First-principles data

We ran r2SCAN on Na interstitial in a-Ta₂N (inserted into the largest voids, then relaxed, average over sites) (remark: not checked against measurements; a learned potential made the glass; the glass settled further at some sites; an estimate, as the glass settled further at some sites) and found that its solution energy (against bulk Na) is 1.62 eV.

We ran LAK on r²SCAN geometries on an O atom (bonded to 3 Ga; 3.93 Å from the defect) at interstitial H (charge -1; as a hydroxyl; nearest metals Ga at 2.4 Å, Ga at 2.6 Å, Zn at 2.6 Å, Ga at 2.7 Å and Zn at 2.9 Å) in amorphous Ga-Zn oxide (Ga:Zn = 5:1) (remark: such values missed their lab check; a learned potential made the glass; metals trap two of the electrons; includes a lasting rearrangement of the glass) and found that its quadrupole coupling C_Q of ¹⁷O is 2.18 MHz.

We ran PBE0-D3(BJ)//ωB97X-D3(BJ) on an intermediate of the gas-phase ligand exchange YCp3 + AlCl3 → YCp2Cl + AlCpCl2 (singlet state, old and new bonds both present) (remark: not checked against measurements) and found that its enthalpy at 298 K relative to the separated reactants is -134.1 kJ/mol.

When the recoil ejection of F from the surface of Si(110), with one H on each top Si atom, then modified (H replaced by F: 7.2 per nm²) (kick along the outward normal to the F atom, which has 1 F-Si bond to the surface and lies 0.03 Å below the highest atom, 1.25 nm² cell at 0 K) is calculated with r2SCAN (remark: this method missed its lab check on differences between elements' cohesive energies), the frozen-atom removal energy (to take neutral F far away with every atom frozen) is 5.66 eV.

We ran r2SCAN on NbN (niobium(III) nitride) (#225) ([11̄0] shear on (110) at fixed hydrostatic p = 4 GPa, other σij relaxed, σ and ε taken with respect to the unsheared state at p) (remark: in r2SCAN the structure is unstable, or nearly so, even before it's strained) and found that its true shear stress (at 21% shear strain) is 27.2 GPa.

We ran B3LYP-D4/C-PCM on Ge(OH)₃-OSiH₃ + F⁻(aq) (Ge–O cleavage, SiGe oxide cluster model) (explicit solvation by 6 further H2O, 1 mol dm⁻³ etchant, by an associative mechanism) (remark: this method missed its lab check) and found that its Gibbs energy rise at 25 °C (between the two points that set ωB97M-V's barrier) is 47.8 kJ/mol.

We ran HISS on the Va_Zn–N_O complex in wurtzite zinc monoxide (net spin moment: 2 μB for charge +1, 1 μB for charge 0, metastable defect configuration for charge +1) (remark: one charge is never the lowest (negative U); such barriers missed their lab check, and real ones can be far lower) and found that its classical capture barrier from the configuration-coordinate curves (hole capture at charge 0) is 0.22 eV.

When one Mo atom adsorbed on two Pd monolayers grown pseudomorphically on Cu(100) is calculated with PBEsol (remark: not checked against measurements; it may sink or react before it hops; the adatom is partly embedded, or the surface buckles under it; probably depends on the cell's size; functionals disagree on its spin; the added element's arrangement is assumed), the barrier for exchange with a surface atom is 0.259 eV.

When an O atom (bonded to 4 In at 2.10 to 2.26 Å) in amorphous In-Zn-O with In:Zn = 2:1 (pristine structure from quench run 6) is calculated with r²SCAN with semicore states (remark: such values missed their lab check; a learned potential made the glass), the quadrupole coupling C_Q of ¹⁷O is 3.83 MHz.

When a supported Fe_5 cluster on bare MgO(100) (lowest-energy geometry found, no chemical reaction with the support) is calculated with PBEsol (remark: the same calculation in r2SCAN+rVV10 missed its lab check; a larger cell may hold a lower, longer shape), the energy to detach one atom as an isolated adatom is 2.58 eV.

When an ordered monolayer of the phosphonic acid C6H2F5O3P (R-PO(OH)2 → RPO3H* + H*, R = pentafluorophenyl, H* on a surface anion) on bare AlN(10-10) (2.59 molecules per nm², 2 per cell) is calculated with BEEF-vdW on rev-vdW-DF2 geometries (remark: this kind of calculation missed its lab check; such changes were mostly too negative; protons moved, so the layer isn't quite the equation's product), the change in work function on coating (the step in the vacuum level, with no band bending) is 2.35 eV.

We ran PBE0-D3(BJ)//ωB97X-D3(BJ) on the exchange reaction MoCl₅(g) + Al(N(CH₃)₂)3(g) → Mo(N(CH₃)₂)Cl₄(g) + Al(N(CH₃)₂)2Cl(g) (remark: not checked against measurements) and found that its transition-state enthalpy at 298 K (relative to the separated reactants, doublet path, step 2 of 2) is -123.6 kJ/mol.